Calculated properties

## Rb2MnSc2Se6 [C2/m]
r2SCAN+rVV10 results
mean electron effective mass: 2.00 electron masses

## SnSi7N10 [Pc]
r²SCAN results
mean electron effective mass: 0.85 electron masses

## AgIO3 [Pbca]
r2SCAN+rVV10 results
mean electron effective mass: 1.10 electron masses

## TaCsBr6 [F-43m]
r2SCAN+rVV10 results
mean electron effective mass: 1.60 electron masses

## NpLa2Cs3S6 [C2/m]
r2SCAN+rVV10 results
mean electron effective mass: 0.56 electron masses

## AgIn3Sb2Te2 [P-4m2]
HSE06 with spin–orbit coupling results
mean electron effective mass: 0.04 electron masses

## InSnCl3 [R-3]
r2SCAN+rVV10 results
mean electron effective mass: 0.97 electron masses

## KRb2HTe [P4/mmm]
r2SCAN+rVV10 results
mean electron effective mass: 0.46 electron masses

## CuO [P42/mmc]
r²SCAN results
mean electron effective mass: 1.40 electron masses

## Na2KBO3 [Pmmn]
r²SCAN results
mean electron effective mass: 0.52 electron masses

## GdSeF [P4/nmm]
r²SCAN results
mean electron effective mass: 0.49 electron masses

## AuGdBaSe2S [Cmcm]
r2SCAN+rVV10 results
mean electron effective mass: 0.90 electron masses

## VNaCs2Cl6 [Fm-3m]
r2SCAN+U+rVV10 results
mean electron effective mass: 14.00 electron masses

## BaSbF5 [Pbcm]
r²SCAN results
mean electron effective mass: 0.76 electron masses

## Sn2SeI2 [R-3m]
r2SCAN+rVV10 results
mean electron effective mass: 0.29 electron masses

## Tl3Mn2SnF9 [P-3m1]
r2SCAN+U results
mean electron effective mass: 0.91 electron masses